DFT results

orthorhombic Hf₂ZrN₄ (space group Cmcm), neutral N-site vacancy (V_N) (next to 3 Hf and 2 Zr), 42-atom cell, from the pure elements
functional: GGA-PBEsol
formation enthalpy: 2.71 eV

MgCd2Zn3Se6 (space group P3m1), neutral Se vacancy (site 5 of 6), 36-atom cell, from the pure elements
functional: GGA-PBEsol
formation enthalpy: 3.52 eV

trigonal Al₄N₃P (space group P3m1), neutral N-site vacancy (V_N) (site 1 of 3), 32-atom cell, from the pure elements
functional: GGA-PBEsol
formation enthalpy: 5.34 eV

Ga2PbBr6 (space group R3), neutral Cu interstitial, 36-atom cell, from the pure elements
functional: r2SCAN+rVV10
formation enthalpy: 2.53 eV

hexagonal LaAuSi (space group P6₃/mmc), neutral La self-interstitial (Laᵢ), 24-atom cell, from the pure elements
functional: PET-OMAD-S (machine-learned potential)
formation enthalpy: 1.22 eV

tetragonal Hf₂CoAl₈ (space group P4/mmm), neutral Al-site vacancy (V_Al) (site 2 of 3), 33-atom cell, from the pure elements
functional: GGA-PBEsol
formation enthalpy: 1.55 eV

tetragonal La₂BiSbTe₂ (space group P4̄m2), neutral Te self-interstitial (Teᵢ), 24-atom cell, from the pure elements
functional: r²SCAN
remark: doubtful
formation enthalpy: 3.24 eV

tetragonal Pd₉AuSn₂ (space group P4/mmm), neutral Sn-site vacancy (V_Sn), 24-atom cell, from the pure elements
functional: LAK
remark: doubtful: it includes the strain energy of another functional's geometry
formation enthalpy: 1.91 eV

hexagonal NiCu (space group P6₃/mmc), neutral Cu-site vacancy (V_Cu), 36-atom cell, Cu-rich
functional: GGA-PBEsol
formation enthalpy: 1.43 eV

TaNi3 (space group P63/mmc), neutral Ta vacancy, 24-atom cell, Ni-rich
functional: GGA-PBEsol
formation enthalpy: 1.34 eV

rhombohedral ordered Ba₀.₅Sr₀.₅Zn (space group R3m), neutral Zn-site vacancy (V_Zn) (site 1 of 2), 28-atom cell, from the pure elements
functional: SOGGA
remark: doubtful: it includes the strain energy of another functional's geometry
formation enthalpy: 0.88 eV

monoclinic ordered In₀.₆₂₅Al₀.₃₇₅As (space group Pm), neutral As-site vacancy (V_As) (site 8 of 8), 32-atom cell, from the pure elements
functional: r2SCAN+D3(BJ)
remark: doubtful: it includes the strain energy of another functional's geometry
formation enthalpy: 3.33 eV

tetragonal TiWMo₂Si₈ (space group P4/mmm), neutral Ti-site vacancy (V_Ti), 48-atom cell, from the pure elements
functional: PET-MAD-S 1.6 (machine-learned potential)
formation enthalpy: 4.37 eV

monoclinic PdSnSe₄ (space group C2/m), neutral Sn-site vacancy (V_Sn), 36-atom cell, from the pure elements
functional: optB88-vdW
remark: doubtful: it includes the strain energy of another functional's geometry
formation enthalpy: 2.79 eV

YSAG (Y₃Sc₂Al₃O₁₂), neutral Sc-on-Al antisite defect (Sc_Al), 80-atom cell, from the pure elements
functional: HSE
formation enthalpy: -0.46 eV

orthorhombic ordered Pb₂SnS₁.₅Se₁.₅ (space group Pmm2), neutral Pb-site vacancy (V_Pb) (site 2 of 4), 24-atom cell, from the pure elements
functional: PET-OMat-S (machine-learned potential)
formation enthalpy: 1.42 eV

hexagonal Ta₄Al₃ (space group P6/mmm), neutral Ta-site vacancy (V_Ta) (15-fold site), 28-atom cell, Al-rich
functional: r²SCAN
formation enthalpy: 2.66 eV

monoclinic ordered Mg₀.₁₂₅Zn₀.₈₇₅O (space group C2), neutral Zn-site vacancy (V_Zn) (site 2 of 4), 32-atom cell, from the pure elements
functional: GGA-PBEsol
formation enthalpy: 5.63 eV

rhombohedral CrAlF₆ (space group R3̄), neutral Cu in an interstitial position (Cuᵢ), 32-atom cell, from the pure elements
functional: N12
remark: doubtful: it includes the strain energy of another functional's geometry
formation enthalpy: 3.01 eV

In5GaP4Sb2 (space group C222), neutral In vacancy (site 3 of 3), 24-atom cell, from the pure elements
functional: r2SCAN+D3(BJ)-ATM
formation enthalpy: 3.74 eV

Ba2CaBiO6 (space group R-3), neutral Ba vacancy, 30-atom cell, from the pure elements
functional: MACE-MPA-0 (machine-learned potential)
formation enthalpy: 9.00 eV

hexagonal SrBi₂O₆ (space group P6₃/mcm), neutral O-site vacancy (V_O), 36-atom cell, from the pure elements
functional: optB86b-vdW
remark: doubtful: it includes the strain energy of another functional's geometry
formation enthalpy: 1.77 eV

triclinic Ga₂Al₅P₄As₃ (space group P1), neutral Al-site vacancy (V_Al) (site 5 of 5), 28-atom cell, from the pure elements
functional: GGA-PBEsol
formation enthalpy: 4.86 eV

tetragonal Ca₂Mg₅As₃N₂ (space group I4/mmm), neutral Mg-site vacancy (V_Mg) (site 2 of 2), 24-atom cell, from the pure elements
functional: GGA-PBEsol
formation enthalpy: 4.12 eV